1. Pt4Mo (I4/m, tetragonal): BLYP volume 16.5 Å³/atom
2. SnZr4C2As (P-6m2, hexagonal): r2SCAN bulk resistivity at room temperature 22.6 uOhm cm
3. Al3PtWTi (Amm2, orthorhombic): HSE06 formation energy -0.55 eV atom⁻¹
4. Hg2Ge2P3As (C2): PBEsol+D3(BJ) (remark: doubtful: it includes the strain energy of another functional's geometry) formation energy 0.05 eV atom⁻¹
5. AlNi2Mg (P4/mmm, tetragonal), +2.25% uniaxial strain parallel to [110]: PBEsol calculated band gap 0.00 eV
6. Au2MgSiS4 (Pmn21): DD-PBE0+SOC calculated band gap 2.84 eV
7. SnPd5Se2 (I4/mmm, tetragonal), (001)-plane biaxial strain: -1.5%: rVV10 lowest zone-centre optic mode frequency (negative when imaginary) 58.89 cm-1
8. MgS (magnesium monosulfide) (P63mc, hexagonal), pressurized to 10 GPa: r2SCAN+D3(BJ) average high-frequency dielectric constant 3.835, directionally averaged long-wavelength refractive index 1.958, optical anisotropy Δn (ne − no) 0.003 [experiment: MgS (halite type, Fm-3m) at ambient pressure: refractive index = 2.272 (at 589 nm); MgS (rock-salt, Fm-3m) at ambient pressure: electronic permittivity = 5.11]
9. AlN (aluminium nitride) (F-43m, cubic): HSE06 unit cell dimension a 4.365 angstrom, ρ 3.273 g cm⁻³, average nearest-neighbor distance 1.890 angstrom, shortest N–neighbor distance in the first coordination shell 1.890 angstrom, longest N–neighbour distance in the first coordination sphere 1.890 angstrom [experiment: a = 4.38 Å (zincblende); AlN (hexagonal, P63mc): density = 3.26 g/cm³ (theoretical)]
10. CsPbTlCl6 (P312): GW (G0W0 from HSE06) calculated band gap 4.78 eV
11. Cs4AuCl3 (Pm-3m): r2SCAN+SOC calculated band gap 2.99 eV
12. ordered Cd0.6Hg0.4Te (R3m, rhombohedral): PBEsol C44 12.17 GPa, Poisson's ratio νH in the Hill approximation 0.349, longitudinal sound speed in the polycrystalline material 3.005 km/s, S-wave velocity of the polycrystalline material 1.448 km/s, θD^el 149.1 K
13. WTiSi4 (F222, orthorhombic): BEEF-vdW volume 13.8 Å³/atom
14. Cu2Si (Fm-3m), on the lattice of Cu2Ge: HSE06 DOS near EF (about ±0.2 eV) 0.329 states/eV per atom, average electron speed at the Fermi level 12.15 10⁵ m/s
15. In6P2AsSb3 (P3m1, trigonal): r2SCAN volume 30.8 Å³/atom
16. In2Zn2O5 (R3m, rhombohedral): PBEsol CBM effective mass 0.14 m_e
17. AcCsF4 (P4/mmm, tetragonal): PBEsol calculated min. direct gap 6.403 eV
18. stannite copper cadmium tin sulphide (I-42m, tetragonal), +1.2% uniaxial strain parallel to [100]: mBJ calculated min. direct gap 0.546 eV [experiment: unstrained Cu2CdSnS4 (tetragonal, I-42m): band gap = 1.39 eV]
19. Sn2Zn (C2/m, monoclinic): LDA volume 22.4 Å³/atom
20. B5N4As (I-4, tetragonal): LDA formation energy -0.82 eV atom⁻¹
21. InRhTi4 (P4/mmm, tetragonal): MACE-MPA-0 (machine-learned potential) bulk modulus B 126 GPa
22. Al4Mo (I4/m, tetragonal), with the lattice vectors of CoAl4: r2SCAN DOS near EF (about ±0.2 eV) 0.576 states/eV per atom
23. cubic Laves phase Mg2La: HSE06 lowest zone-centre optic mode frequency (negative when imaginary) 55.80 cm-1
24. LuHTeSe (Pm, monoclinic): LDA calculated min. direct gap 0.786 eV
25. L12 Ir3Ti, pressurized to 20 GPa: r2SCAN unit cell dimension a 3.781 angstrom, ρ 19.19 g cm⁻³, average nearest-neighbor distance 2.673 angstrom, shortest Ti–neighbor distance in the first coordination shell 2.673 angstrom, longest Ti–neighbour distance in the first coordination sphere 2.673 angstrom, relative change in volume ΔV/V0 -5.354 % [experiment: Ir3Ti (AuCu3 type, Pm-3m) at ambient pressure: a = 3.85 Å]
26. Cd2SnSiAs4 (I-42m): PBEsol C33 88.72 GPa, C44 33.61 GPa, Poisson's ratio νH in the Hill approximation 0.319, longitudinal sound speed in the polycrystalline material 4.138 km/s, S-wave velocity of the polycrystalline material 2.135 km/s, θD^el 241.0 K
27. Ga2MoTi3 (P4/mmm, tetragonal): r2SCAN+rVV10 (remark: doubtful: it includes the strain energy of another functional's geometry) formation energy -0.45 eV atom⁻¹
28. stannite-type InMn2CuSe4 (I-42m, tetragonal): r2SCAN+rVV10 volume 24.3 Å³/atom
29. D019 Mn3Ge, (11-20)-plane biaxial strain: -1.2%: PET-OMat-S (machine-learned potential) volume 11.4 Å³/atom
30. delafossite AgInO2 (R-3m): optB88-vdW calculated band gap 0.29 eV [experiment: band gap = 1.92 eV (α, delafossite)]
31. AgPt2Ta (P4/mmm, tetragonal): PBEsol ρλ figure of merit for basal-plane transport 11.38 10⁻¹⁶ Ω m², ρ0λ along c 11.65 10⁻¹⁶ Ω m²
32. Ag2Y2Ba2SeS5 (Cm, monoclinic): HSE06 calculated band gap 1.96 eV